formula & functional & valence band offset (film relative to the substrate) [eV] & conduction band offset (film relative to the substrate) [eV] \\
\hline
CaSe(100) (Fm-3m)/PbZrO3(001) (Pbam) interface & r2SCAN+rVV10 with HSE06 band edges & 1.72 & 1.03 \\
F-43m BeS(111)B on P63/mmc MoTe2(0001) & r2SCAN+rVV10 with HSE06 band edges & -1.17 & 1.70 \\
HfO2(100) (Pca2_1)/AgYTe2(001) (P-42_1m) interface & r2SCAN+rVV10 with HSE06 band edges & -3.94 & 0.661 \\
BaH2(011) (Pnma)/TiO2(110) (P4_2/mnm) interface & r2SCAN+rVV10 with HSE06 band edges & 1.31 & 1.82 \\